r2SCAN+rVV10 run on Na2TlPt3Ir3B7N7Te12 [P3] finished: volumetric mass density = 7.11 g cm⁻³, energy relative to the most stable decomposition products = 83 meV per atom, E_coh = 5.17 eV/atom
r2SCAN run on Ca2HfTiO6 [R3] finished: computed bandgap = 4.32 eV
r2SCAN+rVV10 run on Ge2Se3S [I41/acd] finished: computed bandgap = 1.63 eV
RPBE run on Al4BiSb3(102) [I-42m] finished: DFT-RPBE adsorption energy E_ads of N = 0.66 eV
r2SCAN run on BeB2C2 [Pmmn] finished: bulk modulus B_0 = 202 GPa
r2SCANh run on Y4Ta12O35S [P1] finished: atomic volume = 12.5 Å3/atom
r2SCAN run on ThGe(10-11) [P63/mmc] finished: surface formation energy = 1.77 J/m²
r2SCAN run on KC2Sb [Immm] finished: bulk modulus B_0 = 47 GPa
r2SCANh run on Cu15IrB16Se16S16 [P1] finished: computed bandgap = 1.31 eV
a fit to the RPA's screening (on r2SCAN's bands) run on AcP [Fm-3m] finished: screening parameter μ = 1.25 Å⁻¹
r2SCAN run on AcRhSi3 [C2/m], (010) surface finished: surface formation energy = 1.13 J/m²
r2SCAN run on CsBeVO4 [F-43m], (110) surface finished: surface formation energy = 0.49 J/m²